Simulation summary

formula & symmetry & system & functional & remark & result \\
\hline
Al$_3$Ir & P6$_3$/mmc, No. 194 & isolated [10-10] wire in vacuum, 0.46 nm in diameter,, 8 atoms per unit cell, composition Al$_6$Ir$_2$ & RPBE on rescaled r2SCAN geometries & partly reconstructed from the ideal cut & electronic density of states at the Fermi energy, N(E$_F$) 0.936 states/(eV atom) \\
W$_2$N & I4$_1$/amd, No. 141 & isolated [110] wire in vacuum, 0.78 nm in diameter,, 24 atoms per unit cell, composition W$_{16}$N$_8$ & RPBE on rescaled r2SCAN geometries & partly reconstructed from the ideal cut; functionals differ widely on its moments; its moments gain little, and may vanish with more k-points & electronic density of states at the Fermi energy, N(E$_F$) 0.428 states/(eV atom) \\
Ru$_{36}$Si$_{54}$N$_{10}$ in the amorphous state & - & formed by rapid cooling of the melt & DFT-PBEsol & a learned potential made the glass & D(E$_F$) 0.27 states/(eV atom) \\
Ru & P63/mmc & randomly placed Hf atoms on Ru sites, 3.1 per 100 lattice sites & LDA on PBEsol geometries & - & electronic density of states at the Fermi energy, N(E$_F$) 0.80 states/(eV atom) \\
Rh & Fm-3m, No. 225 & randomly distributed Cu_Rh substitutional defects, defect-to-lattice-site ratio 12.0:100 & LDA on PBEsol geometries & - & electronic density of states at the Fermi energy, N(E$_F$) 1.3 states/(eV atom) \\
LaSi$_2$ in the amorphous state & - & formed by rapid cooling of the melt & DFT-PBEsol & a learned potential made the glass & D(E$_F$) 0.46 states/(eV atom); excess energy relative to crystalline I41/amd 0.254 eV atom⁻¹ \\
CoSi & P2$_1$3, No. 198 & randomly distributed B_Si substitutional defects, 24% of Si sites or 12.0 defects per 100 total sites, initial magnetic moments parallel & LDA on PBEsol geometries & - & electronic density of states at the Fermi energy, N(E$_F$) 0.74 states/(eV atom) \\
TiSi2 & Fddd & randomly placed S atoms on Si sites, 6.2 per 100 lattice sites, or 9% of the Si sites & r2SCAN on PBEsol geometries & - & electronic density of states at the Fermi energy, N(E$_F$) 0.25 states/(eV atom) \\